Formula & Case & Theory & Remark & Distance between the attacked Y and the leaving O [Å] & Y–F distance (attacked atom to the molecule's F) [Å] & Distance between the attacking molecule's fluorine and the transferring hydrogen [Å] & Internuclear distance r from the migrating H to the leaving-group O [Å] \\
\hline
non-crystalline Y₂Si₂O₇ & reaction Y-O + HF → Y-F + H-O of one molecule with one Y-O bond, at one 2.22 Å bond picked as typical, with the attacked Y bonded to 7 O, and the leaving O to 1 Si and 2 Y at angles of 100° and 131° to the bond, in the product & r2SCAN+rVV10 & a learned potential made the glass; other bonds change too; the molecule falls apart with no barrier; the attacked bond doesn't fully break & 2.50 & 2.14 & 3.34 & 1.00 \\